ferroelectric orthorhombic HfO2, Mg at the Hf position, charge -1, spin 1/2, about C1 symmetry | HSE (remark: this charge is never the stable one; the electron may be partly the host's own) | net spin on all the Hf atoms: -0.03 electrons | net spin on all the Mg atoms: -0.01 electrons | net spin on all the O atoms: 1.03 electrons
bare W(110), reaction NH3 → NH2* + H* (dissociative adsorption), 1.13 nm² cell | transition-state theory on rev-vdW-DF2//r²SCAN+rVV10 (remark: r2SCAN+rVV10 missed its lab check on barriers) | log10 of the rate constant of crossing the barrier in s⁻¹ (from the adsorbed state, 100 °C): 2.7 | log10 of the rate constant of crossing the barrier in s⁻¹ (from the adsorbed state, 200 °C): 4.7 | log10 of the rate constant of crossing the barrier in s⁻¹ (from the adsorbed state, 300 °C): 6.0 | log10 of the rate constant of crossing the barrier in s⁻¹ (from the adsorbed state, 400 °C): 6.9
hexagonal La2O3 [P-3m1], pair made of an O vacancy and F at the O position, in its lowest form at each charge | r²SCAN (remark: the spin is unsure; the supercell may bias an open shell's anisotropy; not checked against measurements) | lowest principal value of the elastic dipole (positive if it expands the crystal) (charge -3, Fermi level at the valence band top): 2.6 eV | middle principal value of the elastic dipole (positive if it expands the crystal) (charge -3, Fermi level at the valence band top): 16.3 eV | highest principal value of the elastic dipole (positive if it expands the crystal) (charge -3, Fermi level at the valence band top): 18.6 eV
2H-MoSe2 [P63/mmc], Be on Mo's site, with the pure elements as reservoirs | HSE (remark: a hybrid suits this metal reservoir poorly; not checked against measurements) | formation energy with Fermi level in mid gap: 3.99 eV | most stable charge with Fermi level in mid gap: -1 e | formation energy with Fermi level at valence band top (charge 0): 4.45 eV | formation energy with Fermi level at valence band top (charge -1): 4.70 eV | formation energy with Fermi level at valence band top (charge -2): 5.74 eV
chlorine incorporated in place of oxygen in the amorphous InGaZnO4 network, at an O site originally bonded to Ga at 1.86 Å, Zn at 1.97 Å, In at 2.21 Å | HSE (remark: a learned potential made the glass; not checked against measurements; one site in one model; one of its charges may have a lower form; includes a lasting rearrangement of the glass; in a larger cell the conduction band may take its electrons) | transition level below conduction band (+1/-1): -0.80 eV
tetragonal CNTi2 [I41/amd], Ti-vacancy-assisted migration of Ti-site Ni, an ordered alloy | RPBE on r²SCAN geometries (remark: not checked against measurements; activation energies built on it missed their lab check) | migration barrier (along [010]): 3.07 eV | upper bound on the migration barrier (in all three dimensions): 3.08 eV | top of the highest hop in which the guest moves (above the lowest guest-vacancy pair): 1.07 eV
sapphire (Al2O3), migration of the Au interstitial, path: the lowest for long-range travel, charge +1 | GGA-PBEsol (remark: not checked against measurements) | lowest principal value of the saddle's elastic dipole less the ground state's orientation average (positive if it expands the crystal): -9.2 eV | middle principal value of the saddle's elastic dipole less the ground state's orientation average (positive if it expands the crystal): -1.5 eV | highest principal value of the saddle's elastic dipole less the ground state's orientation average (positive if it expands the crystal): 10.7 eV
the reaction Mo((CH3)3CN)2(N(CH3)2)2* → Mo((CH3)3CN)2(CH3NCH2)(N(CH3)2)* + H* on Mo(110) precovered with 4.6 CN per nm², 1.75 nm² cell | RPBE//rev-vdW-DF2 (remark: the layer rearranges into a higher form than its reference, and a lower one may exist; the surface itself rearranges) | reverse activation barrier from the separately adsorbed products: 1.42 eV
monoclinic O2Zr, pair made of Nb at the Zr position and Cl at the O position, charge -1, spin 1/2, on the O site with 3 Zr at a mean 2.09 Å, about C1 symmetry | HSE | net spin on all the Cl atoms: 0.03 electrons | net spin on all the Nb atoms: 0.85 electrons | net spin on all the O atoms: 0.17 electrons | net spin on all the Zr atoms: -0.05 electrons
clean (10-10) surface of GaN, reaction AlCl3(g) → AlCl2* + Cl* (dissociative adsorption; AlCl2 goes to the N atom and Cl to the Ga atom) at two top atoms that face each other across a trough (bare Ga and bare N), 1.32 nm² cell | rev-vdW-DF2//r²SCAN+rVV10 (remark: not checked against measurements) | adsorption energy before reaction (negative if bound): -3.05 eV | reaction energy (from the separated reactants to the product): -2.95 eV
CO-covered Al/Cu-terminated η2-CuAl(001) surface (axes b < c < a), 1.23 nm² cell | r²SCAN+rVV10//rev-vdW-DF2 (remark: not checked against measurements; the surface itself rearranges; a forced packing, past saturation) | mean adsorption energy per adsorbate (negative if bound) (13.0 per nm²): -0.57 eV
CH2OH on CO-precovered Ru(0001) (9.8 CO/nm²), 1.02 nm² cell | rev-vdW-DF2 | net Bader charge on the adsorbate: -0.09 e | work function change on adsorption: -0.33 eV | highest harmonic wavenumber of the adsorbate: 3483 cm-1
otherwise clean (110)-oriented GaSb surface, reaction AsH2* → AsH* + H* (decomposition of an adsorbed fragment; the group's H moves to a surface Sb atom that is three or more bonds from its site, and its As atom bonds to a surface Ga atom that is two bonds from its site) at two bonded surface atoms (Ga-AsH2 and Sb-H), 1.58 nm² cell | HSE06-D3(BJ)//r²SCAN+rVV10 (remark: r2SCAN+rVV10 missed its lab check on barriers; the surface rearranged as it relaxed) | activation barrier: 1.60 eV | reverse barrier: 0.22 eV
3R-MoS2, Rh at the Mo position, in the growth that favours it most, with chemical potentials relative to the elements of -1.17 eV for Rh and -2.38 eV for Mo | r²SCAN+rVV10 with HSE06 band edges (remark: the defect may not keep this charge in a larger cell; an unsure finite-size correction; not checked against measurements) | formation energy with Fermi level at valence band top (charge -3): 6.69 eV
initially bare TiN(100), after adsorbing 11.2 I per nm², 0.71 nm² cell | rev-vdW-DF2//r²SCAN+rVV10 (remark: a rebuilt layer, which a real surface needn't reach) | work function: 5.62 eV | change in work function from the unmodified surface: 2.44 eV
wurtzite AlN [P63mc], Au on Al's site, charge 0, spin 1, about C1 symmetry, nucleus: Al with 4 N at 1.87 to 1.89 Å, 3.22 Å from the atom with the most spin | r²SCAN on HSE06 geometries | quadrupole coupling eQVzz/h of ²⁷Al: -2.58 MHz | net spin on the atom (in its Voronoi cell): 0.004 electrons
NiF2 bulk phase [P42/mnm], etch reaction NiF2(s) + pyridine(g) → NiF2(py)(g) (py = pyridine) | ωB97M-V//r²SCAN+rVV10 (remark: only r2SCAN+rVV10 has a lab check's verdict) | overall reaction energy per atom removed: 2.01 eV
diamond cubic Si [Fd-3m], pair made of substitutional Bi and substitutional Au, charge -1, spin 1/2, about C1 symmetry, nucleus: Au with 3 Si at 2.35 to 2.38 Å and 1 Bi at 2.78 Å, part of the defect, 2.38 Å from the atom with the most spin | DD-PBE0 on HSE06 geometries | net spin on the atom (in its Voronoi cell): 0.170 electrons
third transition state in the aqueous cleavage of the Si-H bond of Si(SiH3)F2-H (a cluster model of silicon) by NH2O⁻, 3 further explicit waters, etchant at 1 mol/L, associative path; at this point: Si-H breaks and H transfer | ωB97M-V/SMD//B3LYP-D4 | Si-H Wiberg bond order (bond to the leaving group): 0.34 | intrinsic atomic orbital charge on the central Si: 1.47 e | intrinsic atomic orbital charge on the leaving H: -0.24 e
(CH3)2NNH2* → CH3N(CH2)NH2* + H* on Ir(111) precovered with 7.8 Cl/nm², 1.03 nm² cell | r²SCAN+rVV10//rev-vdW-DF2 (remark: the same calculation in rev-vdW-DF2 missed its lab check on clean surfaces' barriers; the search may have missed a lower arrangement of the layer) | activation barrier from the adsorbed reactant: 0.80 eV | energy of the transition state less that on the clean surface, both relative to the gas: 0.63 eV
α-cristobalite SiO2(101) with 4.9 single silanols per nm², band of the O-H stretch of OH bonded to Hf (the 2nd highest in wavenumber of 3 such; one mode per cell) at the reacting site after the step O-Hf(NEtMe)(OH)2* + H2O → O-Hf(OH)3* + HNEtMe (earlier: Hf(NEtMe)4 binds at O-H and loses NEtMe as HNEtMe, then H2O replaces the grafted group's NEtMe with OH, releasing HNEtMe (twice)), 1.6 nm² cell | GGA-PBEsol (remark: not checked against measurements; the product may have lower forms) | infrared intensity (per cell, field normal to the surface): 1.3 km/mol
the gas-phase reaction Hf(OMe)4 → Hf(OMe)3 + OMe | a collision-limit estimate on r²SCAN-D4//PBE0-D3(BJ) (remark: not checked against measurements) | log10 of an upper bound on the high-pressure rate constant in s⁻¹ (200 °C): -30.7 | log10 of an upper bound on the high-pressure rate constant in s⁻¹ (300 °C): -21.7 | log10 of an upper bound on the high-pressure rate constant in s⁻¹ (400 °C): -15.5
Co(CO)(NO) adsorbate on the CoAl(110) slab with mixed Al–Co termination and a pre-existing O adlayer of 11.0 atoms/nm², 0.91 nm² cell | optB88-vdW//rev-vdW-DF2 (remark: the same calculation in rev-vdW-DF2 missed its lab check on clean surfaces; the surface itself rearranges) | formation energy (against Co(s), CH4(g), H2O(g), NH3(g) and H2(g)): 3.66 eV
Al(N(CH3)2)2(EtCp) adsorbed on Al-terminated NiAl(100) | r²SCAN+rVV10//rev-vdW-DF2 (remark: the same calculation in rev-vdW-DF2 missed its lab check; an adsorbate's ring lies on the surface, and has nearly left its metal; some starts fell apart, so it may be short-lived) | adsorption energy (negative if bound): -4.50 eV | formation energy (against Al(s), CH4(g), NH3(g) and H2(g)): 7.21 eV
CH3CHOH(ads) → CH2CHOH(ads) + H(ads) on the Pt(111) surface | r²SCAN+rVV10//rev-vdW-DF2 (remark: not checked against measurements) | reaction energy (each species adsorbed separately): -0.30 eV
F-terminated wurtzite ZnO(10-10) with 11.9 F/nm², ligand transfer F* + AlCl(CH3)2 → CH3* + AlFCl(CH3), which hands CH3 to a top Zn atom (originally bonded to 4 F and 1 O), 1.34 nm² cell | HSE06-D3(BJ)//r²SCAN+rVV10 (remark: r2SCAN+rVV10 missed its lab check on barriers; a higher saddle may lie on the way; a lower path may exist; a more strongly bound state lies off this path; the surface is metastable, as it has a lower form) | overall barrier (largest rise from any state to a later one, desorption included): 1.87 eV
gaseous BMe2(tBu), name: (tert-butyl)dimethylborane | ωB97X-D3(BJ) | zero-point energy: 5.434 eV
Na_Zn at the 180° (21-30) domain wall in wurtzite ZnO, an IDB* with a kink every 2½ cells, whose step moves those kinks, charge -1, one defect per 89 Å² of wall | PBEsol on r²SCAN+rVV10 geometries (remark: not checked against measurements; uncorrected for its images' field, which can attract the wall) | binding energy to the wall (positive if they attract): 0.082 eV | size of its energy difference between the two domains: 0.000 eV
unsupported 6-cation-layer HfO2 (-111) slab cleaved from the monoclinic P21/c phase, bare, doped with 1 La for Hf and 1 F for O per 44 Å² cell, dopants in the middle layers | r²SCAN+rVV10 (remark: not checked against measurements) | mean change on doping in the bond vectors of cation layer 1 (counted from the surface, mean of both faces): 0.01 Å | mean change on doping in the bond vectors of cation layer 2 (counted from the surface, mean of both faces): 0.06 Å | mean change on doping in the bond vectors of cation layer 3 (counted from the surface, mean of both faces): 0.17 Å
orthorhombic RhSi [Pnma], migration of the Br interstitial, at rest Br takes a site of Si and pushes that atom out | RPBE on rescaled r²SCAN geometries (remark: not checked against measurements; the lowest interstitial has a host atom off its site, which may take a high barrier to reach; the small cell strains the interstitial, raising its energy; the small cell strains the saddle, raising its energy; a lower path may have been missed) | migration barrier for diffusion in three dimensions (without zero-point energy): 2.14 eV | migration barrier for diffusion in three dimensions (with zero-point energy from r2SCAN): 2.14 eV
amorphous oxide with a metal composition of In:Ga:Zn = 3:2:1, In atom (bonded to 6 O at 2.03 to 2.48 Å), defect-free, quenched sample 5 | r²SCAN (remark: such values missed their lab check, which had only other elements; a learned potential made the glass) | quadrupole coupling C_Q of ¹¹⁵In: 299 MHz | field-gradient asymmetry η: 0.89
reaction Rh(C2H4)2(Cp)* + H* → Rh(C2H4)2* + CpH* on Rh(211) precovered with 11.2 H per nm², 1.78 nm² cell | rev-vdW-DF2 (remark: this method missed its lab check on clean surfaces' barriers; only an estimate, as no saddle converged; the clean surface's cell may differ in width; the clean surface's value is doubtful; it binds differently on the clean surface) | energy of the transition state less that on the clean surface, both relative to the gas: 0.74 eV